First-principles data

r²SCAN predicts that the (101̄1) surface of Sc-Fe-Al compound Sc₂Fe₃Al (P6₃/mmc) (outermost layer a half layer of Al, subsurface ScFe) has a tensile surface stress averaged over directions of 1.1 N/m.
r²SCAN gives Nb₂O₂F₃ (0 0 1) (C2/c) (outermost layer F, subsurface O) a work function of 3.85 eV.